TaNi2 in I4/mmm / PBE+SOC / DOS near E_F (about ±0.4 eV) 0.492 states/eV per atom
ordered Ga0.25Al0.75As in P-3m1 / DFT (r2SCAN) / DOS near E_F (about ±0.4 eV) 0.257 states/eV per atom
hexagonal ReB2 in P63/mmc, neutral O interstitial, 54-atom cell / DFT (r2SCAN) / DOS near E_F (about ±0.4 eV) 0.192 states/eV per atom
intermetallic AuAg in R-3m / DFT (PBE) / DOS near E_F (about ±0.4 eV) 0.282 states/eV per atom
Fe2CoNiB4 (iron cobalt nickel boride) in Pm / DFT (PBE) / DOS near E_F (about ±0.4 eV) 0.513 states/eV per atom / spin polarization near E_F -35.73 % / largest local magnetic moment (spin contribution) 0.621 μ_B
TiTeSe, sheet / DFT (PBE) / DOS near E_F (about ±0.4 eV) 0.434 states/eV per atom
CoPtNi in P3m1, Pd substituting for Ni, 25% Pd / DFT-LDA / DOS near E_F (about ±0.4 eV) 1.199 states/eV per atom / spin polarization near E_F -57.19 % / net magnetic moment of the simulation cell (spin only) 10.47 μ_B / largest local magnetic moment (spin contribution) 1.819 μ_B
Ba4FeNiO8 (barium iron nickel oxide) in Pc / r2SCAN+rVV10 / DOS near E_F (about ±0.4 eV) 0.234 states/eV per atom / spin polarization near E_F 86.58 % / largest local magnetic moment (spin contribution) 2.691 μ_B
BiRuO3 (bismuth ruthenium oxide) in R3c, substitutional Pd impurity at the Ru site (Pd_Ru), dopant: Pd, 25% / PW91 / DOS near E_F (about ±0.4 eV) 0.612 states/eV per atom
Pt10AuAlAs2 in Pmmm / DFT (PBE) / DOS near E_F (about ±0.4 eV) 0.480 states/eV per atom
TaPtS3Te, 2D sheet / revPBE (remark: doubtful) / DOS near E_F (about ±0.4 eV) 0.428 states/eV per atom
intermetallic Ta2V in I4/mmm, neutral vanadium vacancy defect (Va_V), simulation box of 27 atoms / DFT (PBEsol) / DOS near E_F (about ±0.4 eV) 1.355 states/eV per atom
intermetallic TiTaAl2 in Amm2 / vdW-DF / DOS near E_F (about ±0.4 eV) 0.646 states/eV per atom
PdTaNbS6, neutral Pd-on-S antisite (site 1 of 6) in a sheet, 27-atom cell / DFT-LDA (remark: doubtful: the average over energy may be far from the value at the Fermi level itself, and can even change the other way) / DOS near E_F (about ±0.4 eV) 0.194 states/eV per atom
RhIrO4 (rhodium iridium oxide) in Cmmm, neutral O vacancy defect (Vac_O) (next to 1 Ir and 2 Rh), simulation box of 24 atoms / revPBE / DOS near E_F (about ±0.4 eV) 0.556 states/eV per atom
Hf5ZrTiN7 (hafnium zirconium titanium nitride) in Cm, neutral N vacancy defect (Vac_N) (site 7 of 7), simulation box of 42 atoms / DFT (PBE) / DOS near E_F (about ±0.4 eV) 0.340 states/eV per atom
intermetallic Ni2AuCuSn4 in P2/m, substitutional Li impurity at the Ni site (Li_Ni) (next to 2 Cu and 6 Sn), on 1 of 8 sublattice sites / DFT (PBE) / DOS near E_F (about ±0.4 eV) 0.414 states/eV per atom
intermetallic Na2AuSn in F-43m, neutral Au on the Na site (Au_Na) (next to 4 Na and 4 Sn), simulation box of 32 atoms / DFT (PBEsol) / DOS near E_F (about ±0.4 eV) 0.313 states/eV per atom
NaCuAs (sodium copper arsenide) in P63/mmc / DFT (PBEsol) (remark: doubtful) / DOS near E_F (about ±0.4 eV) 0.501 states/eV per atom
InBeN (indium beryllium nitride) in Cmce / DFT (r2SCAN) / DOS near E_F (about ±0.4 eV) 0.085 states/eV per atom
AlB2-type YB2 in P6/mmm, Sc substituting for Y, 1 in 8 / DFT (PBE) / DOS near E_F (about ±0.4 eV) 0.329 states/eV per atom
WNbS2Se2 in P3m1 / r2SCAN+D3(BJ)+SOC / DOS near E_F (about ±0.4 eV) 0.372 states/eV per atom
WHfS2Te2 in P-6m2, neutral Te on the S site (Te_S), simulation box of 24 atoms / rev-vdW-DF2 / DOS near E_F (about ±0.4 eV) 0.458 states/eV per atom
VW2Si4Ge2 in Cm / DFT (PBE) / DOS near E_F (about ±0.4 eV) 0.299 states/eV per atom / energy relative to the composition-weighted average of VW2Si6 and VW2Ge6 in their C2/m forms 35.99 meV/atom